Simulation summary

Task: estimate the HSE result for Ti2Pt3Cu3(10-10) (R32, no. 155) (4.0-Å-thick slab).
Answer: workfunction 4.3 eV

Task: estimate the GGA-PBEsol result for PdNiAuIn2(11-20) (P3m1, no. 156) (6.5-Å-thick slab).
Answer: workfunction 4.5 eV

Task: estimate the r2SCAN+rVV10 result for WMo2Cr(1 1 0) (P4/mmm, no. 123) (4.3-Å-thick slab).
Answer: workfunction 4.6 eV

Q: What does GGA-PBEsol give for the (100) surface of Fe4ZnGa (C2/m) (3.5 Å film)?
A: The workfunction is 3.9 eV.